DFT results

With DFT-LDA, we obtain for SnSeTe (P-6m2, No. 187) a density of electronic states g(E) within roughly 0.2 eV on either side of the Fermi level of 0.608 states/eV per atom.
With PET-OMat-S (machine-learned potential), we obtain for LaWAs3 (R-3c) a frequency of the lowest Γ-point optical mode (negative values denote imaginary frequencies) of -78.87 1/cm.